Simulation summary

Calculations on AgAl3Ca2Zn4 (No. 115) with DFT-r2SCAN yield a resistivity–mean free path product along the worst axis of 14.0 ×10⁻¹⁶ Ω m².
With DFT-r2SCAN, we obtain for CsCl-type RhZr a reflectance dip wavelength of 480 nm and a reflectance at the dip minimum of 32 %.
With DFT-HSE06, we obtain for La2PN (P2/c) a computed smallest valence-to-conduction band separation at the same k-point of 0.89 eV and a computed Eg^SOC of 0.85 eV.
Calculations on Hf3Ni3Sb4 (I-43d) with DFT-r2SCAN yield an energy above the convex hull of 47 meV per atom, a cohesion energy of 4.93 eV atom⁻¹, a D_calc of 10.76 g/cm3 and an energy of formation including the spin-orbit interaction of -0.599 eV atom⁻¹.